dielectric-dependent PBE0 run on GaAs/B0.9Ti0.1O1.55 interface (remark: a learned potential made the glass; this method failed its lab check) finished: calculated E_g of the dielectric = 8.672 eV
dielectric-dependent PBE0 run on amorphous Y0.8Nb0.2O1.7 on GaN (remark: a learned potential made the glass) finished: calculated E_g of the dielectric = 5.603 eV
dielectric-dependent PBE0 run on InGaAs2/Ti0.7Hf0.3O2 interface (remark: a learned potential made the glass; this method failed its lab check) finished: calculated E_g of the dielectric = 4.917 eV
dielectric-dependent PBE0 run on 4H-SiC/Ti0.6Hf0.4O2 interface (remark: a learned potential made the glass) finished: calculated E_g of the dielectric = 4.914 eV
dielectric-dependent PBE0 run on 4H-SiC/Be0.6Zr0.4O1.4 interface (remark: a learned potential made the glass) finished: calculated E_g of the dielectric = 6.448 eV
dielectric-dependent PBE0 run on GaN/Hf0.8Ca0.2O1.8 interface (remark: a learned potential made the glass) finished: calculated E_g of the dielectric = 6.237 eV
dielectric-dependent PBE0 run on GaN/Ba0.9Ti0.1O1.1 interface (remark: a learned potential made the glass) finished: calculated E_g of the dielectric = 4.165 eV
dielectric-dependent PBE0 run on InSb/MgO interface (remark: a learned potential made the glass; this method failed its lab check) finished: calculated E_g of the dielectric = 5.660 eV
dielectric-dependent PBE0 run on GaN/Ge0.7Zr0.3O2 interface (remark: a learned potential made the glass) finished: calculated E_g of the dielectric = 6.341 eV
dielectric-dependent PBE0 run on GaN/Zr0.8Lu0.2O1.9 interface (remark: a learned potential made the glass) finished: calculated E_g of the dielectric = 5.668 eV
dielectric-dependent PBE0 run on GaN/In0.8Ti0.2O1.6 interface (remark: a learned potential made the glass) finished: calculated E_g of the dielectric = 3.169 eV
dielectric-dependent PBE0 run on GaP/Sc2O3 interface (remark: a learned potential made the glass; this method failed its lab check) finished: calculated E_g of the dielectric = 5.777 eV